Calculated properties

CoAl3 in Pm-3m, (111) surface, 10.9 Å film by DFT (PBE) -> calculated band gap Eg 0.00 eV
V2ON in P4/mmm by DFT (PBEsol) -> DOS near EF (about ±0.4 eV) 0.905 states/eV per atom
W3MoS5Se3 in Cm, substitutional Bi impurity at the Se site (site 1 of 3), 1 in 6 by DFT-LDA (remark: doubtful) -> total magnetic moment per cell 0.345 μ_B, largest atomic spin magnetic moment 0.082 μ_B
ScAsSe2Te in R3m by r2SCAN+D3(BJ) -> conduction-band effective mass 0.16 mₑ
cadmium(II) sulfide(10-10) slab in P6_3mc, 7.3 Å film by DFT (PBEsol) -> electron affinity 4.54 eV [measured: CdS (wurtzite, P63mc): electron affinity 4.73 eV]
Mg4SnSiO8 in F-43m, neutral Si-on-Mg antisite defect, 28-atom cell by r2SCAN meta-GGA (remark: doubtful: the moment doesn't fit the electron count, so bands are partly filled on this k-mesh) -> calculated width of the largest electronic gap close to EF 1.999 eV, calculated energy separation between the highest filled and lowest empty states 0.000 eV
3C-SiC in F-43m, (110) surface, 6.2 Å film, hydrogen-capped by DFT (PBEsol) -> E_vac − E_VBM 5.15 eV
chalcopyrite ZnGeP2 in I-42d, (110) surface, 5.8 Å film by DFT-LDA (remark: doubtful: it includes the strain energy of another functional's geometry) -> surface energy γ 1.02 J/m^2